At the r²SCAN level, LaPtAl3 [Pnma] shows a Fermi-level density of states of 0.36 per eV per atom.

At the r2SCAN+U level, CsV4Se8O24Cl [I4, no. 79] shows a Curie temperature TC of 3.0 K, a T_ord (mean field) of 7.4 K, a Weiss temperature of 7.4 K, a total magnon bandwidth W_mag of 7.7 meV, a spin-wave stiffness of 6.8 meV Å² and an A_exch of 0.02 pJ/m.

According to r²SCAN, Rb2RhBr2F4 [I4/mmm, no. 139] has an effective DOS Nv (T = 300 K) of 1.2e+20 cm⁻³, a VB1–VB2 splitting in the spin channel of the VBM of 0.00 eV and a splitting between the highest spin-up and highest spin-down valence states of 0.18 eV.

At the r²SCAN level, La2CdO2Se2 [P42/nmc] shows an energy separation between the two highest valence bands of 0.00 eV.